monoclinic Ca1 Ge1 O5 Zr1 in C2/c, monoclinic, biaxial ε∥ = -0.8%, (001) plane by hybrid DFT (HSE06) => calculated band gap 5.75 eV
tetragonal Ag1 Ca1 Ge2 Si1 in I4mm, tetragonal by hybrid DFT (HSE06) => calculated band gap 0.00 eV
rhombohedral hafnium platinum nickel germanide (Hf₂PtNiGe₂) in R3m, rhombohedral, constrained to the Ti₂PtNiGe₂ lattice by hybrid DFT (HSE06) => calculated band gap 1.15 eV
double perovskite Ba₂ScNbO₆ in Fm-3m, cubic, pressure: 8 GPa by DFT (PBEsol) => calculated band gap 2.83 eV
BaCu4P2 in Cmmm by r²SCAN+SOC => calculated band gap 0.00 eV
zinc-blende magnesium selenide, -2.25% biaxial (110) strain at constant perpendicular cell length by MS1 => calculated band gap 3.65 eV [measured: unstrained MgSe (zinc blende, F-43m): band gap = 4.05 eV (300 K)]
orthorhombic MnFe₂ intermetallic in Cmcm, orthorhombic, biaxial ε∥ = +1.2%, (100) plane by hybrid DFT (HSE06) => calculated band gap 0.00 eV
triclinic Br1 Cl5 Cs2 Ga2 in P1, triclinic by hybrid DFT (HSE06) => calculated band gap 4.79 eV
tetragonal Ag1 B2 Cu1 S4 in I-4, tetragonal by hybrid DFT (HSE06) => calculated band gap 2.96 eV
cubic Ge1 O1 Sr3 in Pm-3m, cubic, constrained to the Ca₃GeO lattice by DFT (r2SCAN) => calculated band gap 0.00 eV
tetragonal magnesium mercury oxide (Mg₅HgO₆) in P4/mmm, tetragonal by hybrid DFT (HSE06) => calculated band gap 0.00 eV
YSO in Cmce by BLYP => calculated band gap 1.17 eV